compound  case  functional  remark  infrared band strength per cell for out-of-plane polarisation [km/mol]
hydrogen-covered 2×1 silicon (001) surface  band of the rock of GeH2 bonded to two Si (one mode per cell) at the reacting site before the step H* + H* → H2(g) (with one atom from each of two neighbouring top atoms that aren't dimerised (GeH-H and GeH-H); each site atom also has an outer H), cell area 2.4 nm²  DFT-PBEsol  not checked against measurements; less sure, as it couples to atoms that were held  0.1